1. Zr4PSe5 in C2/m: r²SCAN compression modulus 68 GPa
2. ZnCoCm2O6 in R-3: r²SCAN+U formation energy from the elements -2.45 eV/atom
3. MgRhF6 in C2/m: r²SCAN+rVV10 Weiss constant θ -14 K
4. NaH2AsO4·H2O in P21/m: r²SCAN+rVV10 electron band mass 0.56 m₀
5. Sr6Pd3Ga in P21/m: r²SCAN D(EF) 0.53 per eV per atom
6. Nb2Co2Ga in Immm: r²SCAN avg. Bader vol. (Nb) 14.6 Å3, avg. Bader vol. (Co) 13.9 Å3, avg. Bader vol. (Ga) 13.9 Å3
7. FePa6Cl15 in I4/mmm: r²SCAN+U+rVV10 maximum spin moment within an atomic sphere 1.65 μB
8. K3Ac2PuO6 in C2/m: r²SCAN shifted to the HSE06 gap long-wavelength limit of the optical refractive index n∞ 1.87, electronic contribution to the dielectric constant 3.51, index of refraction n for 589 nm light 1.93, long-wavelength birefringence 0.114, birefringence Δn at 589 nm 0.146, optical absorption edge at 1 μm⁻¹ (direct transitions only) 2.70 eV
9. skutterudite iridium triarsenide: r²SCAN compression modulus 143 GPa [experiment: bulk modulus = 150 GPa (skutterudite)]
10. BiZnIn2O6 in R3: r²SCAN Bi-site Vzz 11.7 ×10²¹ V/m², electric field gradient asymmetry η at the bismuth nucleus 0.01, absolute value of eQV_zz/h at the bismuth nucleus 120 MHz, Bi NQR frequency ν_NQR (highest line) 19.9 MHz, Zn-site Vzz 2.50 ×10²¹ V/m², electric field gradient asymmetry η at the zinc nucleus 0.02
11. TaNb2Mn3 in P4/mmm: r²SCAN calculated SOC-corrected band gap 0.00 eV
12. Cs4TlBr5 in I4: r²SCAN+rVV10 compression modulus 14 GPa
13. SrInSn in P-6m2: r²SCAN avg. Bader vol. (Sr) 22.4 Å3, avg. Bader vol. (In) 34.7 Å3, avg. Bader vol. (Sn) 39.5 Å3
14. SiAsCl in R3m: r²SCAN+rVV10 hole effective mass in the ab plane 0.35 m₀, effective mass of holes in the c direction 24 m₀
15. ordered YNbGe0.5Si0.5 in P4mm: r²SCAN formation energy from the elements -0.74 eV/atom
16. RbHgScTe3 in Cmcm: r²SCAN+rVV10 calculated band gap 1.00 eV